Compound; Symmetry; Functional; Remark; Li2CO3–Li2CS3 mixing energy (C2/c endmembers as reference) [meV/atom]
C2 Li4 O5 S1; C2; r²SCAN; doubtful: it includes the strain energy of another functional's geometry; 32.78